Simulation summary

Task: estimate the r2SCAN+rVV10 result for a C atom (in C8H24N4Ta; bonded to 3 H and N; one of 8 alike) of reacted Ta(NMe2)5 (split into C8H24N4Ta (on O) and C2H6N (on Si)) on dried non-crystalline SiO2 with strained, surface-exposed Si and free OH at an areal density of 1.4 nm⁻² (coverage 0.69 per nm²) (remark: one small patch, and a learned potential made the glass; the surface is metastable, as it has a lower form; other products may be lower).
Answer: shortest C-H bond distance 1.09 angstrom, distance from C to its farthest bonded H neighbor 1.10 angstrom, d_C-N 1.46 angstrom and z coordinate relative to the highest non-hydrogen atom of the slab without adsorbate 1.4 angstrom

Q: What does r2SCAN+rVV10 give for a C atom (in C2H4; bonded to 2 H and C, and to Si of the surface) of reacted C2H4 (inserted into a surface Si-N bond) on a-Si3N4 with 4.3 NH2/nm² and 4.3 NH/nm² (coverage 0.86 per nm²) (remark: one small patch, and a learned potential made the glass; the surface is metastable, as it has a lower form; other products may be lower)?
A: The shortest C-H bond distance is 1.09 angstrom, the distance from C to its farthest bonded H neighbor is 1.10 angstrom, the bonded C–C distance is 1.52 angstrom, the C–Si(surf) bond length is 1.85 angstrom and the z coordinate relative to the highest non-hydrogen atom of the slab without adsorbate is -0.2 angstrom.

Task: estimate the r2SCAN+rVV10 result for a C atom (in CH3; bonded to 3 H, and to 3 Ru of the surface) of the adsorbed product of the step GaMe3 → GaMe2* + Me* on uncovered (0001) face of ruthenium (coverage 0.99 per nm²) (remark: the product may have lower forms).
Answer: shortest C-H bond distance 1.11 angstrom, distance from C to its farthest bonded H neighbor 1.12 angstrom, shortest C–Ru bond length to the surface 2.28 angstrom, maximum bond length r_max(C–Ru_surf) 2.30 angstrom and z coordinate relative to the highest non-hydrogen atom of the slab without adsorbate 1.7 angstrom

Q: What does r2SCAN+rVV10 give for a C atom (in C2H5; bonded to 2 H and C, and to 3 Mo of the surface) of reacted AlEt3 (split into C4H10Al (on Mo) and C2H5 (on Mo)) on uncovered (110) face of molybdenum (coverage 0.89 per nm²) (remark: other products may be lower)?
A: The shortest C-H bond distance is 1.13 angstrom, the distance from C to its farthest bonded H neighbor is 1.14 angstrom, the bonded C–C distance is 1.52 angstrom, the shortest C–Mo bond length to the surface is 2.31 angstrom, the maximum bond length r_max(C–Mo_surf) is 2.40 angstrom and the z coordinate relative to the highest non-hydrogen atom of the slab without adsorbate is 1.7 angstrom.

Task: estimate the r2SCAN+rVV10 result for a C atom (bonded to 3 H and N; one of 6 alike) of intact adsorbed ZrCp(NMe2)3 on bare TiN (100) substrate (coverage 0.86 per nm²).
Answer: shortest C-H bond distance 1.09 angstrom, distance from C to its farthest bonded H neighbor 1.11 angstrom, d_C-N 1.46 angstrom and z coordinate relative to the highest non-hydrogen atom of the slab without adsorbate 2.7 angstrom

Q: What does r2SCAN+rVV10 give for a C atom (in C6H17HfN2O; bonded to 3 H and N; one of 2 alike) of the adsorbed product of the step O-Hf(NEtMe)3* + H2O → O-Hf(NEtMe)2(OH)* + HNEtMe (earlier: Hf(NEtMe)4 binds at O-H and loses NEtMe as HNEtMe) on hydroxylated (001) face of monoclinic-phase HfO2 bearing 7.6 bridging OH groups per square nanometer (coverage 0.95 per nm²) (remark: the product may have lower forms)?
A: The shortest C-H bond distance is 1.09 angstrom, the distance from C to its farthest bonded H neighbor is 1.10 angstrom, the d_C-N is 1.45 angstrom and the z coordinate relative to the highest non-hydrogen atom of the slab without adsorbate is 3.8 angstrom.

Q: What does r2SCAN+rVV10 give for a C atom (in C2H6Al; bonded to 3 H and Al; one of 2 alike) of reacted AlMe3 (split into C2H6Al (on F) and CH3 (on Al)) on F/a-Al2O3 at 7.2 F atoms nm⁻² (coverage 0.90 per nm²) (remark: one small patch, and a learned potential made the glass; the surface is metastable, as it has a lower form; other products may be lower)?
A: The shortest C-H bond distance is 1.09 angstrom, the distance from C to its farthest bonded H neighbor is 1.10 angstrom, the d_C-Al is 1.94 angstrom and the z coordinate relative to the highest non-hydrogen atom of the slab without adsorbate is -0.1 angstrom.

Task: estimate the r2SCAN+rVV10 result for a C atom (bonded to 3 H and N; one of 10 alike) of intact adsorbed Ta(NMe2)5 on uncovered (111) face of iridium (coverage 0.98 per nm²) (remark: partly dissociated, with a bond stretched by over 18%).
Answer: shortest C-H bond distance 1.09 angstrom, distance from C to its farthest bonded H neighbor 1.10 angstrom, d_C-N 1.45 angstrom and z coordinate relative to the highest non-hydrogen atom of the slab without adsorbate 5.5 angstrom